Simulation summary

With r2SCAN+rVV10, we obtain for the Ni_Cu^× defect (next to 6 Cu and 6 Ni) in Ni2Cu7 in #162 (27-atom cell, Ni-rich) a ΔEf of 0.07 eV.
With DFT-r2SCAN, we obtain for Ir2Co3NiAl2 in Pmmm a total magnetic moment per atom of 0.81 μ_B/atom.